CaO₂Sr in R3̄m
functional: DFT-PBEsol
hole mass (harmonic mean over directions): 0.820 m_e

O₄SiSn in Pmn2₁
functional: SCAN
hole mass (harmonic mean over directions): 1.544 m_e

LuGa2AlO6 in Cm
functional: DFT-PBE
remark: doubtful: it relaxed to a cell whose proportions differ from the given one's by over 8%
hole mass (harmonic mean over directions): 0.989 m_e

Ba2HgB2O6 in R-3m, at 5 GPa
functional: DFT-PBE
remark: doubtful
hole mass (harmonic mean over directions): 1.349 m_e

HgZnSiSe2S2 in P-4, +3% biaxial strain in the (110) plane, other dimensions held
functional: DFT-PBEsol
hole mass (harmonic mean over directions): 0.631 m_e
energy relative to the unstrained cell: 10.76 meV/atom
mean in-plane stress, positive in tension: 2.561 GPa

F₉InSc₂ in Cmmm
functional: DFT-PBE
remark: doubtful
hole mass (harmonic mean over directions): 4.109 m_e

alpha-gallium sesquioxide, -1% strain applied along the [0001] axis
functional: DFT (r2SCAN)
hole mass (harmonic mean over directions): 1.419 m_e
energy relative to the unstrained cell: 0.998 meV/atom
uniaxial stress, positive in tension: -3.109 GPa

MoS₂Se₆W₃ in Pm, +4.5% axial strain along [010] at fixed cross-section
functional: optB88-vdW
hole mass (harmonic mean over directions): 0.816 m_e
energy relative to the unstrained cell: 22.21 meV/atom
uniaxial stress, positive in tension: 7.226 GPa

α-trilithium nitride, +1% (0001) biaxial strain
functional: DFT-PBEsol
hole mass (harmonic mean over directions): 1.348 m_e
energy relative to the unstrained cell: 0.705 meV/atom
mean in-plane stress, positive in tension: 1.525 GPa

cubic aluminum monophosphide, +1.6% biaxial (001) strain at constant perpendicular cell length
functional: DFT (LDA)
hole mass (harmonic mean over directions): 0.390 m_e

BrINa₆O₂ in P4/mmm
functional: PBE+D3(BJ)
hole mass (harmonic mean over directions): 1.340 m_e

Al₂GaInO₆ in R3, +3% (0001) biaxial strain
functional: DFT-PBE
remark: doubtful
hole mass (harmonic mean over directions): 1.902 m_e